- RuAl (Pm-3m), Mo on Ru's site at the antiphase boundary on (110), with a shift of 1/2[1-11], after sliding sideways from the ideal structure: PBEsol on r2SCAN geometries (remark: not checked against measurements; the reference site may not be converged) segregation energy at the site closest to the fault plane (negative = bound) -0.415 eV
- a-HfO2 with an OH site density of 6.7 sites/nm², reaction Hf(NMe2)4 → HfC8H24N4(H)* (in which the surface's O-H bond parts, with what it took from the surface in brackets; Hf(NMe2)4 = tetrakis(dimethylamido)hafnium) at a full inhibitor layer of trimethoxy(propyl)silane (bound by Si(nPr)(OMe)3 + H* → SiC5H13O2* + CH4O; 2.5 per nm²), 1.19 nm² of surface per supercell: HSE06-D3(BJ)//r2SCAN+rVV10 (remark: not checked against measurements; one patch of a glass that a learned potential made) ΔE, separated reactants → adsorbed products 0.15 eV
- amorphous Al2O3 with 7.2 OH per nm², reaction [C6H4N3]* + MoO2Cl2 → Cl* + [C6H4N3]MoO2Cl at a full inhibitor layer of benzotriazole (bound by benzotriazole + OH* → C6H4N3* + H2O; 3.6 per nm²), 1.11 nm² cell, gas at 10 Pa: transition-state theory on rev-vdW-DF2//r2SCAN+rVV10 (remark: not checked against measurements; from a constrained structure, not a true saddle; one patch of a glass that a learned potential made; the slab has a lower form; the top may be a constrained point on the way into the layer; with estimated vibrations) log10(r_net / s⁻¹) per site at 250 °C, competing reactions neglected -18.5, log10(r_net / s⁻¹) per site at 400 °C, competing reactions neglected -14.7, log10(r_net / s⁻¹) per site at 550 °C, competing reactions neglected -12.2
- electron-impact polar dissociation of Ga(NH2) gas to NH2⁻ + Ga⁺: CCSD(T)//ωB97X-D3(BJ) (remark: not checked against measurements) 0 K thermochemical threshold energy 8.95 eV
- amorphous Si3N4 with 4.3 NH2 and 4.3 NH per nm², reaction Mo(CO)6 → MoC6O6(NH2)* (in which the surface's Si-N bond parts, with what it took from the surface in brackets) at a full inhibitor layer of 2,2,6,6-tetramethyl-3,5-heptanedione (enol) (bound by Hthd + NH2* → C11H19O2* + NH3; 1.7 per nm²), 1.16 nm² cell, gas at 10 Pa: transition-state theory on rev-vdW-DF2//r2SCAN+rVV10 (remark: not checked against measurements; from a constrained structure, not a true saddle; its edge-sharing tetrahedra may be unusually reactive; one patch of a glass that a learned potential made; the slab has a lower form; with estimated vibrations) base-10 logarithm of the unimolecular rate constant from the adsorbed state in s⁻¹ at 250 °C -33.0
- (2×1)-reconstructed Si(100) surface with each dimer capped by one OH and one H and all OH on the same side of the row, band of the O-H stretch of hydrogen-bonded OH bonded to Si (one mode per cell) at the reacting site after the step O-H* + Hf(NEtMe)4 → O-Hf(NEtMe)3* + HNEtMe, computational cell 1.2 nm² in area: rev-vdW-DF2 (remark: not checked against measurements; the product may have lower forms) IIR per cell (E ⊥ surface) 290 km/mol
- amorphous InGaZnO4, Ga atom (bonded to 4 O; 3.50 Å from the defect) at interstitial H (charge -1; as H on metal; nearest metals Zn at 1.6 Å, Zn at 1.8 Å, Ga at 2.6 Å, Zn at 2.7 Å and In at 3.2 Å): DFT (r2SCAN) (remark: not checked against measurements; a learned potential made the glass; usually not the lowest form at this charge; without the cell's charged background, about 0.2 eV higher per unit of positive charge; with the core hole its sign may differ) initial-state Ga 1s core-level binding energy shift relative to the Ga average in the defect-free film 0.15 eV, Ga 1s binding energy shift in the initial-state approximation, relative to the same atom without the defect -0.15 eV
- La,Si-codoped m-Hf0.5Zr0.5O2 (P21/c), 6.25% La and 3.12% Si per cation site, compensating V_O on 1.56% of O sites, no applied stress, one SQS realization with cell contents Zr15Hf14La2SiO63: r2SCAN+rVV10 ECN of La 6.4, average bond length of La 2.369 Å, ECN of Hf 6.4, average bond length of Hf 2.116 Å, ECN of Zr 6.5, average bond length of Zr 2.137 Å
- the reaction AlH(acac)* → AlH* + acac* on Al/Sc-terminated Al3Sc(111), acac: acetylacetonate: optB88-vdW//rev-vdW-DF2 (remark: this method puts whole depositions too far uphill) reaction energy with each species adsorbed separately 0.13 eV
- reaction MoO2Cl2(g) + 3 SiH3CH3(g) → MoSi2(s) + SiCl2(g) + 2 CO(g) + 15/2 H2(g) + CH3(g): CCSD(T) with measured sublimation enthalpies and rev-vdW-DF2's formation energy of the solid ΔHr at 298 K 3.28 eV
- AlN, Zn_Al-H_i pair, most stable geometry for each charge state: HSEsol (remark: the pair may not be bound; not checked against measurements) E(−2/0) - E_VBM 4.07 eV, pressure coefficient of ε(0/-2) − EV 0 meV/GPa, rate of change with pressure of EC − ET for the (0/-2) level 42 meV/GPa
- SiH2Cl adsorbate on the Si termination of CoSi2(111) with an existing SiCl adlayer (5.4 SiCl nm⁻²), slab area 1.12 × 10⁻¹⁴ cm² per cell: rev-vdW-DF2 net charge of the adsorbed species by Bader analysis -0.04 e, adsorption-induced work function change 0.13 eV, wavenumber of the stiffest harmonic adsorbate mode 2126 cm⁻¹